clean (100) surface of TiN, one impact of a neutral 25 eV Ar atom, normal incidence, on a line 1.08 Å from N at the top and 1.12 Å from Ti 0.2 Å below the top, slab at 0 K, depth measured down from the highest host atom, negative above it by r2SCAN molecular dynamics (remark: one trajectory, not a mean) → total kinetic energy of the slab atoms after 38.5 fs 10.40 eV, total kinetic energy of the slab atoms after 65.5 fs 6.61 eV, total kinetic energy of the slab atoms after 88 fs 5.58 eV, total kinetic energy of the slab atoms after 107.6 fs 7.70 eV, total kinetic energy of the slab atoms after 140.7 fs 10.62 eV, total kinetic energy of the slab atoms after 158.7 fs 10.27 eV
H-terminated Si(100)-(2×1) (one H per dimer atom), one impact of a neutral 25 eV H atom, straight down the normal, aimed 1.92 Å off the Si atom sitting 1.2 Å below the top and 0.14 Å off the Si atom sitting 2.5 Å below the top, slab at 0 K, depth measured downward from the host's highest atom, negative above by r2SCAN molecular dynamics (remark: the pseudopotentials make the closest collision's repulsion too low; one trajectory, not a mean) → total kinetic energy of the slab atoms after 5.6 fs 0.01 eV, total kinetic energy of the slab atoms after 6.4 fs 0.62 eV, total kinetic energy of the slab atoms after 9.3 fs 3.14 eV, total kinetic energy of the slab atoms after 12.2 fs 2.87 eV, total kinetic energy of the slab atoms after 15.2 fs 3.72 eV, total kinetic energy of the slab atoms after 18.3 fs 2.76 eV
β-Si3N4(0001) with F and NH coverages of 6.0 and 6.0 nm⁻², one impact of a neutral 25 eV Ar atom, perpendicular incidence, target point 0.1 Å from the highest Si, line 0.93 Å from F lying 1.1 Å above the top and 0.10 Å from Si lying 0.1 Å below the top, substrate at 0 K, depth zero at the host's highest atom and negative above it by r2SCAN molecular dynamics (remark: one trajectory, not a mean) → total kinetic energy of the slab atoms after 1.2 fs 0.00 eV, total kinetic energy of the slab atoms after 7.1 fs 0.00 eV, total kinetic energy of the slab atoms after 13.1 fs 0.06 eV, total kinetic energy of the slab atoms after 19.5 fs 2.41 eV, total kinetic energy of the slab atoms after 21 fs 3.99 eV, total kinetic energy of the slab atoms after 28.2 fs 9.83 eV
chlorinated monoclinic HfO2(-111) with 2.3 terminal and 6.9 bridging Cl per nm², one impact of a neutral 50 eV Ar atom, incident at 90° to the surface plane, undeflected path 0.48 Å from Cl and 1.72 Å from Hf, respectively 1.1 Å above and 0.6 Å below the highest host atom, depth positive below that atom, target temperature 0 K by r2SCAN molecular dynamics (remark: one trajectory, not a mean) → total kinetic energy of the slab atoms after 366.5 fs 12.93 eV